Calculated properties

Crystal; Space group; System; Method; Remark; Result
the reaction Al(C2H5)3I* + Cu* → Al(C2H5)2I* + Cu(C2H5)* on Al/Cu-terminated θ-CuAl2(101); -; -; harmonic transition-state theory on RPBE//rev-vdW-DF2; "a bond is so stretched that an adsorbate may be little more than its pieces; a lower path, on which other bonds change too, may exist; only an estimate, as no saddle converged"; log₁₀(k_−1/s⁻¹), reverse step, per site with θ = 1 for each reacting adsorbate, T = 300 °C 2.9
galena (PbS); No. 225; Si_Pb defect, with the pure elements as reservoirs; rev-vdW-DF2 with HSE06 band edges; not checked against measurements; "defect formation enthalpy with the Fermi energy at midgap 1.01 eV; thermodynamically stable charge state at EF = E_VBM + Eg/2 2 e"
monoclinic ZrO2; No. 14; Ti_Zr–La_Zr complex, charge 0, spin 1/2, about C1 symmetry; PBEsol on HSE06 geometries; a lower, rearranged state exists; "summed spin population Σρ(La) 0.01 electrons; summed spin population Σρ(O) 1.01 electrons; summed spin population Σρ(Ti) -0.01 electrons; summed spin population Σρ(Zr) -0.02 electrons"
amorphous In-Ga mixed oxide with a molar In-to-Ga ratio of 1:5; -; "O atom (bonded to 1 In and 2 Ga; 3.60 Å from the defect) at interstitial H (charge -1; as H on metal; nearest metals In at 1.7 Å, Ga at 2.3 Å, Ga at 2.7 Å, Ga at 2.9 Å and Ga at 3.0 Å)"; LAK on r2SCAN geometries; "such values missed their lab check; a learned potential made the glass; usually not the lowest form at this charge; includes a lasting rearrangement of the glass"; ¹⁷O quadrupole coupling constant (C_Q) 4.43 MHz
α-quartz SiO2; P3221; Al on Si's site next to Ge on Si's site, net spin 2 μB at charge +1 and 1 μB at charge 0, in a metastable form at charge +1; HISS; the pair isn't bound at some charges; "offset ΔQ of the potential energy curve minima for charge states +1 and 0 2.42 amu^½ Å; largest atomic displacement between the +1 and 0 charge states 0.18 Å"
amorphous In-Ga-Zn oxide (In:Ga:Zn = 2:1:1); -; "Zn atom (bonded to 3 O; to 4 O without the defect; 1.57 Å from the defect) at an O vacancy with one H 3.1 Å away (charge -1; as H on metal; the missing O was bonded to 1 Ga and 2 Zn; the metals nearest to the vacant site are Zn at 1.6 Å, Ga at 1.6 Å, Zn at 2.2 Å, Zn at 2.6 Å and In at 3.3 Å)"; r2SCAN; "not checked against measurements; a learned potential made the glass; the structure isn't a minimum in HSE06; it may ionize in a larger cell; metals trap two of the electrons, and in HSE06 such forms are almost never as stable as charge +1; without the cell's charged background, about 0.2 eV higher per unit of positive charge; with the core hole its sign may differ"; "initial-state ΔBE(Zn 1s) vs. the Zn mean in the defect-free film 0.28 eV; ΔEB(Zn 1s, initial state) with respect to the same site in the defect-free cell 0.74 eV"
PtAl; P213; free-standing 3.1 nm thick (110) film, 54 atomic layers, both faces Al-terminated and cut 0.65 Å above the next Al/Pt layer; r2SCAN; -; electronic density of states at the Fermi energy, N(EF) 0.212 states/(eV atom)
P6₃mc phase of ZnO with 1.39% of its zinc atoms replaced by phosphorus (5.9×10²⁰ cm⁻³); -; periodic array of neutral dopants, at the undoped r2SCAN lattice, site symmetry 3m, no spin-orbit coupling; LAK on r2SCAN geometries; "the same calculation in HSE06 missed its lab check; the Fermi level is uncertain"; "EF − E_VBM 2.795 eV; shift of the absorption edge to higher energy 1.510 eV"
gas-phase formation of HfClF3 and SiF(CH3)3 from HfF4 and SiCl(CH3)3 via ligand exchange; -; -; r2SCAN-D4//ωB97X-D3(BJ); not checked against measurements; H(TS) − H(separated reactants) at 298 K on the singlet (S = 0) surface 30.1 kJ mol⁻¹
amorphous In-Zn mixed oxide with a molar In-to-Zn ratio of 1:2; -; "Zn atom (bonded to 4 O; 3.32 Å from the defect) at interstitial H (charge -1; as H on metal; nearest metals In at 1.9 Å, In at 2.0 Å, Zn at 2.8 Å, In at 2.9 Å and Zn at 3.1 Å)"; r2SCAN; "such values missed their lab check; a learned potential made the glass; usually not the lowest form at this charge"; "⁶⁷Zn quadrupole coupling constant (C_Q) -20.4 MHz; quadrupolar asymmetry parameter ηQ 0.88"
zero-bias junction of FE Hf0.5Zr0.5O2(001) (Pca2_1) with O-terminated RuO2(100) on both sides; -; 8 cation planes thick, ordered alloy, rutile RuO2 strained to fit the film, abrupt single-domain model, polarization counted from cubic fluorite, with 1/2 O removed and 1/2 N added for each outermost cation at its top interface; PBEsol on r2SCAN+rVV10 geometries; "not checked against measurements; an electrode reconstructed; sensitive to spin"; difference in average electron barrier height of the two interfaces (polarization up minus down) 0.42 eV
otherwise clean AlAs(110); -; "reaction AsH3(g) + CH3* → AsH2* + CH4(g) (exchange with a surface group; the molecule's H atom bonds to the surface group's C atom, and the rest of the molecule stays on the surface) at a surface Al atom, a neighbouring As bears H, 1.36 nm² cell"; transition-state theory on RPBE//r2SCAN+rVV10; not checked against measurements; "decadic logarithm of the rate per available site in 1/s, from the gas phase over the barrier, at 1 Torr and 400 °C -4.3; decadic logarithm of the rate per available site in 1/s, from the gas phase over the barrier, at 1 Torr and 550 °C -3.2; decadic logarithm of the rate per available site in 1/s, from the gas phase over the barrier, at 1 Torr and 700 °C -2.4; common logarithm of the rate constant in s⁻¹ for the adsorbed reactant to cross the barrier at 400 °C 4.6"
Si(100)-(2×1), with one H on each dimer atom; -; "etch step (*Si)2SiBr2 + Br(g) → (*Si)SiBr3 + *Si• (Br• breaking the Si-Si back bond; once the site has reacted with 1 HBr), 1.18 nm² cell"; r2SCAN+rVV10; "this method missed its lab check on barriers; a barrierless path may exist; a structure isn't fully relaxed; its electronic state is in doubt; semilocal DFT tends to lower or remove radicals' barriers; the path was followed in a higher electronic state; without the halogen atom's spin-orbit coupling"; transition-state energy vs. reactants at infinite separation -1.07 eV
Ru(0001) (clean surface); -; O atom (bonded to C and Hf) of intact adsorbed Hf(OEt)4, coverage 0.63 per nm²; PBEsol ΔSCF on r2SCAN+rVV10 geometries; its lab check passed, but had no case like this; BE(O 1s) relative to the Fermi edge with single-line experimental calibration 531.23 eV
the gas-phase dissociative ionization e⁻ + ZrCp(OH)2 → Zr(OH)2 + Cp⁺ + 2 e⁻; -; -; CCSD(T)//ωB97X-D3(BJ); "not checked against measurements; a ground state's spin is unsure"; thermodynamic energy threshold E_thr at 0 K 13.12 eV
beta-Si3N4; No. 176; Hf_Si–C_Si complex, charge -3, spin 1/2, about C1 symmetry, nucleus: Si with 4 N at 1.69 to 1.75 Å, 4.06 Å from the atom with the most spin; HSE06; the isotropic part lacks core polarization; "Si-29 contact hyperfine constant -20.9 MHz; anisotropic ²⁹Si hyperfine constant b (A∥ = a + 2b) -1.31 MHz"
Ga vacancy near the HfO2/GaN(0001) interface; -; 1.6 Å into the GaN from interface 2, the N face, (000-1), of GaN against HfO2, at a site bonded to 4 N; HSE06; "one site in one model; the defect moves or rebonds away from this site"; "total spin magnetisation in charge state +4 1 Bohr magnetons; shortest N···N separation across the vacancy, charge state +4 1.37 Å; max. Hirshfeld spin per atom (N, q = +4) 0.41 Bohr magnetons"
amorphous In-Zn mixed oxide with a molar In-to-Zn ratio of 2:1; -; O atom (bonded to 3 In at 2.08 to 2.16 Å), defect-free, quenched sample 4; r2SCAN; "such values missed their lab check; a learned potential made the glass"; "¹⁷O quadrupole coupling constant (C_Q) 5.08 MHz; quadrupolar asymmetry parameter ηQ 0.67"
the first transition state in the aqueous cleavage of the Si-O bond of Si(OH)3-OC(O)CH3 (a cluster model of deposited SiO2) by OH⁻; -; "3 further explicit waters, etchant at 1 mol/L, associative path; at this point: Si-O forms and 2 H transfers"; B3LYP-D4/C-PCM; -; "d(Si–O) for the bond to the leaving group 1.757 Å; imag. freq. (abs. value) 164 cm⁻¹; length of the partially formed Si-O bond 2.152 Å; attack angle relative to the bond to the leaving group 174 °"
amorphous HfO2 with 6.7 OH/nm²; -; band of the bend of OH bonded to Hf (one mode per cell) at the reacting site before the step O-H* + HfCl4 → O-HfCl3* + HCl, 1.2 nm² cell; PBEsol; "not checked against measurements; one small patch, and a learned potential made the glass"; out-of-plane IR intensity per cell 8.5 km/mol
interstitial Ag in fluorinated silica glass (SiOF) containing 7% F; -; charge +1, mean over cells' lowest sites; r2SCAN; the glass is a bond-switching model; "net Bader charge of Ag 0.79 e; net spin magnetization 0.0 Bohr magnetons"
Al6Re; No. 63; stoichiometric crystal; RPBE + transition-state theory with r2SCAN vibrations; "the same calculation in r2SCAN missed its lab check on diffusion in compounds; a lower path may exist"; "diffusion activation energy Q of Al in the c direction at 300 °C (net atomic transport, not tracer) 1.48 eV; lg D of Al parallel to c at 100 °C, mass-transport diffusivity rather than tracer diffusivity, D in cm² s⁻¹ -22.1; lg D of Al parallel to c at 300 °C, mass-transport diffusivity rather than tracer diffusivity, D in cm² s⁻¹ -15.1; lg D of Al parallel to c at 400 °C, mass-transport diffusivity rather than tracer diffusivity, D in cm² s⁻¹ -13.2"
TS-2 of aqueous HF2⁻ attack cleaving the Ge–Ge bond in Ge(GeH3)(OH)2-GeH3, a germanium cluster model; -; "no further explicit waters, etchant at 1 mol/L, associative path; at this point: Ge-Ge breaks"; B3LYP-D4/C-PCM; the vibrations don't confirm a saddle; "Ge–Ge_LG distance (LG: leaving group) 3.746 Å; imag. freq. (abs. value) 25 cm⁻¹"
BN; F-43m; C on B's site next to a vacancy of B, charge -1, spin 1/2, about Cs symmetry, nucleus: B with 4 N at 1.52 to 1.59 Å, 1.52 Å from the atom with the most spin, mean of 2 alike; DD-PBE0 on HSE06 geometries; -; "¹¹B isotropic HFCC -18.0 MHz; dipolar hyperfine coupling T of ¹¹B (A∥ = a_iso + 2T) 2.97 MHz; CQ(¹¹B) 0.48 MHz; local spin population from Voronoi analysis -0.005 electrons"